Computed values

Task: estimate the PBEsol result for Zn4HgS4Te (space group R3m).
Answer: E_form -0.56 eV per atom

Task: estimate the r2SCAN result for Zn3Pd2Sc3 (space group P-62m).
Answer: E_form -0.61 eV per atom

Task: estimate the MS2 result for GaInMn2 (space group P4/mmm).
Answer: E_form -0.06 eV per atom

Q: What does HSE06 give for BaAl2SiSn (space group P3m1)?
A: The E_form is -0.29 eV per atom.

Task: estimate the r2SCAN+D3(BJ) result for BiCa2I (space group R-3m) (remark: doubtful: it includes the strain energy of another functional's geometry).
Answer: E_form -1.47 eV per atom

Q: What does r2SCAN give for AuPt2Y2Ca (space group I4mm)?
A: The E_form is -1.10 eV per atom.

Q: What does HSE06 give for SnCdPb3S5 (space group R3m)?
A: The E_form is -0.53 eV per atom.

Task: estimate the r2SCAN result for lead hafnate (space group P2_1/m).
Answer: E_form -2.74 eV per atom